DFT results

According to r2SCAN meta-GGA, the Hf$_{6}$Rh$_{7}$Al$_{16}$ (1 1 0) surface (space group Fm$\bar{3}$m) (Hf$_{2}$Rh$_{3}$Al$_{8}$-terminated, with 2 Al beneath) has a work function of 4.5 eV. According to r2SCAN meta-GGA, the (100) surface of Ba3Nb16O23 (space group Cmmm) (ending in Ba3Nb2O7 over Nb7O8) has a work function of 2.0 eV. At the r2SCAN meta-GGA level, the ScHf$_{2}$NiIr$_{2}$Al$_{3}$ (0 1 0) surface (space group Amm2) (Al-terminated, with Ir beneath) shows a work function of 4.6 eV. According to r2SCAN meta-GGA, the CaPtSi$_{3}$ (0 0 1) surface (space group I4mm) (Ca-terminated, with Si beneath) has a work function of 2.3 eV.